Calculated properties

Compound	Space group	Case	Method	Remark	Thermoelectric power (TEP) at 600 K with doping of 1e+18 per cubic centimetre [μV K⁻¹]	Thermoelectric power (TEP) at 600 K with doping of 1e+19 per cubic centimetre [μV K⁻¹]	Thermoelectric power (TEP) at 600 K with doping of 1e+20 per cubic centimetre [μV K⁻¹]	Thermoelectric power (TEP) at 600 K with doping of 1e+21 per cubic centimetre [μV K⁻¹]
LaInWO6	#163	free holes	HSE06 + spin-orbit coupling	The holes are so heavy that they may hop rather than move in bands, which the calculation assumes	842	644	446	251